monoclinic Cu2Ga2SeTe3 (space group No. 5), (101)-oriented surface, slab: large / the study of adsorption in HSE06 (starting from r2SCAN+rVV10's structures) / CO adsorption energy (HSE06): -0.53 eV
α-terbium(III) sulfide, (100)-oriented surface / the study of adsorption in HSE06 (starting from r2SCAN's structures) / CO adsorption energy (HSE06): -0.36 eV
manganotapiolite (manganese tantalate), (100)-oriented surface, slab: large / the study of adsorption in HSE06 (starting from r2SCAN's structures) / CO adsorption energy (HSE06): -0.40 eV
zinc blende Ge0.5Si0.5 (space group No. 216), (110)-oriented surface, slab: large / the study of adsorption in HSE06 (starting from r2SCAN's structures) / CO adsorption energy (HSE06): -0.88 eV
Ca2BeZn3P4 (space group P21/m), (001) surface / the study of adsorption in HSE06 (starting from r2SCAN's structures) / CO adsorption energy (HSE06): -0.63 eV
monoclinic ClMoO4Tm (space group No. 12), (001)-oriented surface / the study of adsorption in HSE06 (starting from r2SCAN's structures) / CO adsorption energy (HSE06): -0.32 eV / H2O adsorption energy (HSE06): -0.78 eV / adsorption energy of CO relative to that of H2O at the HSE06 level: 0.46 eV
monoclinic AlCuS6Zn4 (space group No. 4), (100)-oriented surface / the study of adsorption in HSE06 (starting from r2SCAN's structures) / CO adsorption energy (HSE06): -0.49 eV
Ba3Pu2O7 (space group Cmc21), (100) surface, slab: large / the study of adsorption in HSE06 (starting from r2SCAN+rVV10's structures) / CO adsorption energy (HSE06): -0.90 eV